WC predicts that Ag1 Al1 S2 [P3m1] (uniaxial strain ∥ [11-20]: +1%) has an E_strained − E_unstrained of 0.582 meV per atom and an applied uniaxial stress (σ > 0 for tension) of 0.989 GPa.
r²SCAN+D3(BJ)-ATM predicts that 1T-PtS2 [P-3m1] (under +3.38% shear between [1-100] and [0001]) has an E_strained − E_unstrained of 1.265 meV per atom and a shearing stress of 0.605 GPa.
PET-OMat-S+D3(BJ) (machine-learned potential) gives B1 In4 N1 P4 [R3m] (uniaxial strain ∥ [0001]: -2.4%) an E_strained − E_unstrained of 5.549 meV per atom and an applied uniaxial stress (σ > 0 for tension) of -3.592 GPa.
PET-MAD-S 1.6 (machine-learned potential) predicts that As1 Ni1 V1 [Pnma] (uniaxial strain ∥ [100]: +1%) has an E_strained − E_unstrained of 0.574 meV per atom and an applied uniaxial stress (σ > 0 for tension) of 1.501 GPa.
r²SCAN+D3(BJ) predicts that O4 Ru1 [C2/c] (ε_biax = -2% in the (001) plane) has an E_strained − E_unstrained of 2.063 meV per atom and an average in-plane stress (tensile positive) of -0.844 GPa.
r2SCAN gives changchengite (IrBiS) (uniaxial strain ∥ [001]: -2.4%) an E_strained − E_unstrained of 8.991 meV per atom and an applied uniaxial stress (σ > 0 for tension) of -6.149 GPa.
PET-OMat-S (machine-learned potential) gives Co3 Ir3 Mo2 [Pm] (uniaxial strain ∥ [100]: +1.5%) an E_strained − E_unstrained of 3.320 meV per atom and an applied uniaxial stress (σ > 0 for tension) of 5.168 GPa.
r2SCAN gives Ga2 Ge1 In2 O8 [C2/m] (ε_biax = -1% in the (001) plane) an E_strained − E_unstrained of 2.382 meV per atom and an average in-plane stress (tensile positive) of -2.763 GPa.
PET-OMat-S (machine-learned potential) gives Ge2 In1 Te3 [Immm] ((001) biaxial strain, ε∥ = +3%, ε⊥ = 0) an E_strained − E_unstrained of 16.63 meV per atom and an average in-plane stress (tensile positive) of 2.713 GPa.
rVV10 predicts that SrSb4O6Br2 [I4/mmm] (-1.5% biaxial strain in the (001) plane) has an E_strained − E_unstrained of 4.565 meV per atom and an average in-plane stress (tensile positive) of -2.652 GPa.
EAM (force field) predicts that Al1 Fe3 Pt12 [P4/mmm] (ε_biax = +1.5% in the (001) plane) has an E_strained − E_unstrained of 4.638 meV per atom and an average in-plane stress (tensile positive) of 3.415 GPa.
PET-MAD-S 1.6 (machine-learned potential) predicts that vacancy-ordered double perovskite Cs2PtCl6 (uniaxial strain ∥ [110]: +0.8%) has an E_strained − E_unstrained of 0.089 meV per atom and an applied uniaxial stress (σ > 0 for tension) of 0.126 GPa.
MEAM (force field) predicts that Cu1 Pt7 [Fm-3m] ((001) biaxial strain, ε∥ = +3%, ε⊥ = 0) has an E_strained − E_unstrained of 41.59 meV per atom and an average in-plane stress (tensile positive) of 13.83 GPa.
PBEsol predicts that Bi2 Ge3 O9 [P63/m] ((0001) biaxial strain, ε∥ = +1.5%, ε⊥ = 0) has an E_strained − E_unstrained of 1.952 meV per atom and an average in-plane stress (tensile positive) of 1.730 GPa.
rev-vdW-DF2 predicts that SnPt4S3Se7 [P3m1] (-2.25% biaxial strain in the (0001) plane) has an E_strained − E_unstrained of 10.92 meV per atom and an average in-plane stress (tensile positive) of -3.720 GPa.
CHGNet 0.3.0 (machine-learned potential) predicts that Ba2 Bi1 N6 Sc1 [P4/mmm] (+2.4% strain along [110], no Poisson relaxation) has an E_strained − E_unstrained of 3.529 meV per atom and an applied uniaxial stress (σ > 0 for tension) of 2.761 GPa.
PET-MAD-S 1.6 (machine-learned potential) predicts that CrV3P4 [Pm] (+2% biaxial strain in the (001) plane, other dimensions held) has an E_strained − E_unstrained of 10.37 meV per atom and an average in-plane stress (tensile positive) of 6.132 GPa.
SevenNet-l3i5 (machine-learned potential) gives Cu2 In3 Ti3 [P-62m] (ε_biax = +0.8% in the (0001) plane) an E_strained − E_unstrained of 0.800 meV per atom and an average in-plane stress (tensile positive) of 0.896 GPa.
GFN1-xTB (tight binding) gives As1 B3 N2 [R32] (ε_biax = -0.75% in the (0001) plane) (remark: doubtful: it relaxed to a cell whose proportions differ from the given one's by over 8%) an E_strained − E_unstrained of 1.756 meV per atom and an average in-plane stress (tensile positive) of -3.165 GPa.
PET-OMat-S (machine-learned potential) predicts that Ir2 Mn1 Ta1 [Pmmm] (ε_biax = +0.75% in the (001) plane) (remark: not the ground state) has an E_strained − E_unstrained of 1.952 meV per atom and an average in-plane stress (tensile positive) of 2.801 GPa.
PET-OMat-S (machine-learned potential) gives Ce1 In1 Rh1 [P-62m] (ε_biax = +0.75% in the (0001) plane) an E_strained − E_unstrained of 0.854 meV per atom and an average in-plane stress (tensile positive) of 0.813 GPa.
PET-OMat-S (machine-learned potential) predicts that Ta3Rh5 [Cmmm] (-1.2% biaxial strain in the (010) plane) has an E_strained − E_unstrained of 4.739 meV per atom and an average in-plane stress (tensile positive) of -4.277 GPa.
MACE-MPA-0 (machine-learned potential) gives Co9 Ta2 W1 [R3m] ((10-10) biaxial strain, ε∥ = +1.5%, ε⊥ = 0) an E_strained − E_unstrained of 9.033 meV per atom and an average in-plane stress (tensile positive) of 7.737 GPa.
PBEsol predicts that CoIn8 [P-62m] (-0.75% biaxial strain in the (0001) plane) (remark: doubtful) has an E_strained − E_unstrained of 0.556 meV per atom.
SG4 predicts that As3 B1 In4 Sb2 [Cm] ((001) biaxial strain, ε∥ = +2%, ε⊥ = 0) has an E_strained − E_unstrained of 8.258 meV per atom and an average in-plane stress (tensile positive) of 2.415 GPa.
PBEsol gives ordered CdSe0.8Te0.2 [R3m] (ε_biax = +1% in the (11-20) plane) an E_strained − E_unstrained of 1.136 meV per atom and an average in-plane stress (tensile positive) of 0.737 GPa.
LDA gives SrO2 [I4/mmm] (+1% uniaxial strain along [100]) an E_strained − E_unstrained of 0.649 meV per atom and an applied uniaxial stress (σ > 0 for tension) of 1.568 GPa.
PBEsol gives N5 Nb3 Ta1 V1 [Cm] (ε_biax = -2% in the (001) plane) an E_strained − E_unstrained of 19.65 meV per atom and an average in-plane stress (tensile positive) of -15.64 GPa.
PBEsol predicts that Sr4Li3AgTe4F4 [I-42m] (-3% uniaxial strain along [110]) has an E_strained − E_unstrained of 4.469 meV per atom and an applied uniaxial stress (σ > 0 for tension) of -2.228 GPa.
GFN1-xTB (tight binding) gives wurtzite GaP [P63mc] (+4.5% shear strain between [1-100] and [0001]) an E_strained − E_unstrained of 4.559 meV per atom and a shearing stress of 1.448 GPa.
r²SCAN+D3(BJ) predicts that ZrTiS4 [P2/m] (+3% biaxial strain in the (100) plane) has an E_strained − E_unstrained of 18.87 meV per atom and an average in-plane stress (tensile positive) of 4.741 GPa.
PET-MAD-S 1.6 (machine-learned potential) gives gamma-Ba4Ta2O9 [P63/m] (uniaxial strain ∥ [1-100]: +1.2%) an E_strained − E_unstrained of 0.771 meV per atom and an applied uniaxial stress (σ > 0 for tension) of 1.137 GPa.